Calculated properties

gaseous Sb(OMe)2 (name: dimethoxoantimony) was studied in G0W0@ωB97X-D3(BJ)//ωB97X-D3(BJ) (remark: not checked against measurements), where its ionisation energy of occupied level 7, counted from the highest, degenerate levels grouped equals 11.5 eV, its ionisation energy of occupied level 8, counted from the highest, degenerate levels grouped equals 12.9 eV, its ionisation energy of occupied level 9, counted from the highest, degenerate levels grouped equals 13.3 eV, its ionisation energy of occupied level 10, counted from the highest, degenerate levels grouped equals 15.1 eV, its ionisation energy of occupied level 11, counted from the highest, degenerate levels grouped equals 15.2 eV and its ionisation energy of occupied level 12, counted from the highest, degenerate levels grouped equals 15.8 eV.